DFT results

ferroelectric orthorhombic HfO2, carbon incorporated on the oxygen sublattice (CO), charge +3, spin 1/2, on the O site with 4 Hf at a mean 2.18 Å, about C1 symmetry, nucleus: Hf with 7 O at 2.02 to 2.28 Å, 3.21 Å from the atom with the most spin
functional: r2SCAN on HSE06 geometries
remark: the electron may be partly the host's own; the isotropic part lacks core polarization
isotropic ¹⁷⁷Hf hyperfine coupling a: 30.8 MHz
axial ¹⁷⁷Hf hyperfine coupling b (A∥ = a + 2b): 1.79 MHz